First-principles data

Q: What does rev-vdW-DF2 give for CH₃CH adsorbed at the Al-terminated γ-TiAl(110) surface?
A: The shortest C–Al bond length between adsorbate and surface is 2.20 angstrom, the shortest C–Ti bond length between adsorbate and surface is 2.26 angstrom, the shortest H–Ti bond length between adsorbate and surface is 1.92 angstrom, the longest C–H bond in the adsorbed species is 1.16 angstrom and the adsorbate C–C bond length is 1.55 angstrom.

Task: estimate the rev-vdW-DF2 result for CH2CC adsorbed on Al-terminated RuAl(100) precovered with 1.9 tmm per nm² (1.07 nm² cell, tmm: trimethylenemethane).
Answer: shortest C–Al bond length between adsorbate and surface 2.01 angstrom, longest carbon-carbon bond length in the adsorbate 1.42 angstrom and C–H bond length in the adsorbate 1.10 angstrom

Q: What does rev-vdW-DF2 give for cyclo-[CH₂CH₂CH₂CHCHCH] on Al-terminated Al₃Ti(110)?
A: The shortest C–Al bond length between adsorbate and surface is 2.21 angstrom and the longest carbon-carbon bond length in the adsorbate is 1.53 angstrom.

Q: What does rev-vdW-DF2 give for CH2 adsorbed on Al/Sc-terminated Al3Sc(111)?
A: The shortest C–Al bond length between adsorbate and surface is 2.10 angstrom, the shortest C–Sc bond length between adsorbate and surface is 2.23 angstrom, the shortest H–Sc bond length between adsorbate and surface is 2.14 angstrom and the longest C–H bond in the adsorbed species is 1.12 angstrom.

Task: estimate the rev-vdW-DF2 result for adsorbed CH₂CHCC on Al-terminated Al₃Ta(110).
Answer: shortest C–Al bond length between adsorbate and surface 1.95 angstrom, shortest C–Ta bond length between adsorbate and surface 2.31 angstrom, longest carbon-carbon bond length in the adsorbate 1.52 angstrom and longest C–H bond in the adsorbed species 1.11 angstrom

Task: estimate the rev-vdW-DF2 result for EtCp adsorbed on Al/Ni-terminated NiAl(110).
Answer: shortest C–Al bond length between adsorbate and surface 2.16 angstrom, shortest C–Ni bond length between adsorbate and surface 2.15 angstrom and longest carbon-carbon bond length in the adsorbate 1.53 angstrom

Q: What does rev-vdW-DF2 give for C₂H₂ on Al-terminated θ-CuAl₂(001) with 13.7 preadsorbed O atoms per nm² (lateral cell area: 1.46 nm²) (remark: the surface itself rearranges; the layer rearranges into a lower form than its reference; an adsorbed state may be short-lived; the layer has a lower arrangement that the search missed; may include a further rebuilding of the surface)?
A: The shortest C–Al bond length between adsorbate and surface is 2.02 angstrom, the longest C–H bond in the adsorbed species is 1.11 angstrom and the adsorbate C–C bond length is 1.38 angstrom.

Task: estimate the rev-vdW-DF2 result for CH₂C(CH)CH₂/IrAl(110) with mixed Al/Ir termination.
Answer: shortest C–Al bond length between adsorbate and surface 1.98 angstrom, shortest C–Ir bond length between adsorbate and surface 2.18 angstrom, longest C–H bond in the adsorbed species 1.10 angstrom and longest carbon-carbon bond length in the adsorbate 1.48 angstrom